MS-B86bl run on PtAu2AgIn2 (R3m) (remark: doubtful: it includes the strain energy of another functional's geometry) finished: formation enthalpy = -0.1 eV/atom
LDA run on Li₂HgSnS₂Se₂ (Fmm2) finished: formation enthalpy = -0.8 eV/atom
LDA run on ScPt₅As (P4/mmm) finished: formation enthalpy = -0.8 eV/atom
LDA run on GeSn₆C (Amm2) finished: formation enthalpy = 0.4 eV/atom
rev-vdW-DF2 run on GeBi₂Te₄ (I4̄m2) finished: formation enthalpy = -0.1 eV/atom; vs experimental value: GeBi2Te4 (R-3m): formation enthalpy -114 kJ/mol
MACE-MPA-0 (machine-learned potential) run on Sc₂Ir₃Sn₂ (R3m) finished: formation enthalpy = -0.7 eV/atom
rVV10 run on AlGa₃S₄Br₄ (Cm) finished: formation enthalpy = -1.0 eV/atom
r2SCAN run on CdAl2HfO6 (P-6m2) finished: formation enthalpy = -2.3 eV/atom
LDA run on PbSnMgTe3 (Imm2) (remark: doubtful: it includes the strain energy of another functional's geometry) finished: formation enthalpy = -0.5 eV/atom
MACE-MPA-0 (machine-learned potential) run on VTi₅ZrN₇ (R3m) finished: formation enthalpy = -1.6 eV/atom
WC run on NaLiSnTeO₆ (R3) (remark: doubtful: it includes the strain energy of another functional's geometry) finished: formation enthalpy = -1.6 eV/atom
SevenNet-0 (machine-learned potential) run on Hf4MgN2O (P-6m2) finished: formation enthalpy = -1.4 eV/atom